{"formula": "cyclic adsorbate cyclo[CH₂CH₂CH₂CH₂CH₂] on a Mo(111) slab", "xc": "rev-vdW-DF2", "remark": "this method missed its lab check on binding energies", "harmonic free energy of adsorption at 10 Pa (200 °C) [eV]": 0.57, "harmonic free energy of adsorption at 10 Pa (300 °C) [eV]": 0.80, "harmonic free energy of adsorption at 10 Pa (400 °C) [eV]": 1.02}
{"formula": "Ru(Me-amd)2(CO)2 adsorbed on Ru(0001)", "case": "Me-amd: N,N'-dimethylacetamidinate", "xc": "optB88-vdW//rev-vdW-DF2", "remark": "the same calculation in rev-vdW-DF2 missed its lab check on binding energies", "harmonic free energy of adsorption at 10 Pa (200 °C) [eV]": -1.61, "harmonic free energy of adsorption at 10 Pa (300 °C) [eV]": -1.20, "harmonic free energy of adsorption at 10 Pa (400 °C) [eV]": -0.80}
{"formula": "Al(Me-amd)(C₂H₅)₂ on NiAl(110), mixed Al/Ni termination", "case": "Me-amd: N,N'-dimethylacetamidinate", "xc": "r2SCAN+rVV10//rev-vdW-DF2", "remark": "the same calculation in rev-vdW-DF2 missed its lab check on binding energies", "harmonic free energy of adsorption at 10 Pa (200 °C) [eV]": 0.11, "harmonic free energy of adsorption at 10 Pa (300 °C) [eV]": 0.46, "harmonic free energy of adsorption at 10 Pa (400 °C) [eV]": 0.81}
{"formula": "adsorbed N₂ on Co(0001)", "xc": "rev-vdW-DF2", "remark": "this method missed its lab check on binding energies", "harmonic free energy of adsorption at 10 Pa (200 °C) [eV]": 0.51, "harmonic free energy of adsorption at 10 Pa (300 °C) [eV]": 0.73, "harmonic free energy of adsorption at 10 Pa (400 °C) [eV]": 0.95}
{"formula": "adsorbed CH₃I on Ni(111)", "xc": "r2SCAN+rVV10//rev-vdW-DF2", "remark": "the same calculation in rev-vdW-DF2 missed its lab check on binding energies", "harmonic free energy of adsorption at 10 Pa (200 °C) [eV]": 0.06, "harmonic free energy of adsorption at 10 Pa (300 °C) [eV]": 0.27, "harmonic free energy of adsorption at 10 Pa (400 °C) [eV]": 0.49}
{"formula": "SiCl₃CH₂CHCH₂* on Si-terminated IrSi(011) (setting with b < a < c)", "xc": "rev-vdW-DF2", "remark": "this method missed its lab check on binding energies", "harmonic free energy of adsorption at 10 Pa (200 °C) [eV]": 0.20, "harmonic free energy of adsorption at 10 Pa (300 °C) [eV]": 0.51, "harmonic free energy of adsorption at 10 Pa (400 °C) [eV]": 0.82}
{"formula": "SiClI3 adsorbed on Si-terminated TaSi2(10-12)", "xc": "r2SCAN+rVV10//rev-vdW-DF2", "remark": "the same calculation in rev-vdW-DF2 missed its lab check on binding energies", "harmonic free energy of adsorption at 10 Pa (200 °C) [eV]": 0.65, "harmonic free energy of adsorption at 10 Pa (300 °C) [eV]": 0.92, "harmonic free energy of adsorption at 10 Pa (400 °C) [eV]": 1.18}
{"formula": "NiF2 adsorbed on Ni-terminated δ-Ni2Si(100) (axes b < a < c)", "xc": "rev-vdW-DF2", "remark": "this method missed its lab check on binding energies; a pose with a barely broken bond is lower; some starts fell apart, so it may be short-lived", "harmonic free energy of adsorption at 10 Pa (200 °C) [eV]": -1.67, "harmonic free energy of adsorption at 10 Pa (300 °C) [eV]": -1.41, "harmonic free energy of adsorption at 10 Pa (400 °C) [eV]": -1.16}
{"formula": "Ir(CH2CHCHCH2)Cp adsorbed on Ir(211)", "xc": "RPBE//rev-vdW-DF2", "remark": "the same calculation in rev-vdW-DF2 missed its lab check on binding energies", "harmonic free energy of adsorption at 10 Pa (200 °C) [eV]": -0.42, "harmonic free energy of adsorption at 10 Pa (300 °C) [eV]": -0.12, "harmonic free energy of adsorption at 10 Pa (400 °C) [eV]": 0.19}
{"formula": "SiCl3OC(CH3)(CHC(CH3)(O)) adsorbed on Co/Si-terminated CoSi(100)", "xc": "optB88-vdW//rev-vdW-DF2", "remark": "the same calculation in rev-vdW-DF2 missed its lab check on binding energies; a lower, chelated state may have been missed", "harmonic free energy of adsorption at 10 Pa (200 °C) [eV]": -0.72, "harmonic free energy of adsorption at 10 Pa (300 °C) [eV]": -0.40, "harmonic free energy of adsorption at 10 Pa (400 °C) [eV]": -0.09}
{"formula": "SiCl₃N(CH₃)₂/ScSi(010) (Sc/Si-terminated, axis convention c < a < b)", "xc": "r2SCAN+rVV10//rev-vdW-DF2", "remark": "the same calculation in rev-vdW-DF2 missed its lab check on binding energies; some starts fell apart, so it may be short-lived", "harmonic free energy of adsorption at 10 Pa (200 °C) [eV]": 0.30, "harmonic free energy of adsorption at 10 Pa (300 °C) [eV]": 0.56, "harmonic free energy of adsorption at 10 Pa (400 °C) [eV]": 0.82}
{"formula": "CH₃OH adsorbed on the (111) facet of CoSi₂ with Si as the terminating layer", "xc": "r2SCAN+rVV10//rev-vdW-DF2", "remark": "the same calculation in rev-vdW-DF2 missed its lab check on binding energies", "harmonic free energy of adsorption at 10 Pa (200 °C) [eV]": 0.48, "harmonic free energy of adsorption at 10 Pa (300 °C) [eV]": 0.72, "harmonic free energy of adsorption at 10 Pa (400 °C) [eV]": 0.94}
{"formula": "Si-terminated MoSi₂(10-11) slab (hexagonal bulk structure) with SiBr₃Cl adsorbed", "xc": "optB88-vdW//rev-vdW-DF2", "remark": "the same calculation in rev-vdW-DF2 missed its lab check on binding energies", "harmonic free energy of adsorption at 10 Pa (200 °C) [eV]": 0.66, "harmonic free energy of adsorption at 10 Pa (300 °C) [eV]": 0.92, "harmonic free energy of adsorption at 10 Pa (400 °C) [eV]": 1.18}
{"formula": "adsorbed CH₂CO on Cu(111)", "xc": "optB88-vdW//rev-vdW-DF2", "remark": "the same calculation in rev-vdW-DF2 missed its lab check on binding energies", "harmonic free energy of adsorption at 10 Pa (200 °C) [eV]": 0.72, "harmonic free energy of adsorption at 10 Pa (300 °C) [eV]": 0.94, "harmonic free energy of adsorption at 10 Pa (400 °C) [eV]": 1.16}
{"formula": "SiH₃I/Ti₅Si₃(0001) with mixed Si/Ti termination", "xc": "RPBE//rev-vdW-DF2", "remark": "the same calculation in rev-vdW-DF2 missed its lab check on binding energies; its magnetic state may differ from rev-vdW-DF2's; the program warned about an electronic state; an adsorbate has partly split", "harmonic free energy of adsorption at 10 Pa (200 °C) [eV]": -0.60, "harmonic free energy of adsorption at 10 Pa (300 °C) [eV]": -0.34, "harmonic free energy of adsorption at 10 Pa (400 °C) [eV]": -0.08}
{"formula": "cyclic adsorbate cyclo[CH(CH₂CH₃)CH₂CH₂CH₂CH₂] on a Rh(211) slab", "xc": "rev-vdW-DF2", "remark": "this method missed its lab check on binding energies", "harmonic free energy of adsorption at 10 Pa (200 °C) [eV]": 0.23, "harmonic free energy of adsorption at 10 Pa (300 °C) [eV]": 0.49, "harmonic free energy of adsorption at 10 Pa (400 °C) [eV]": 0.75}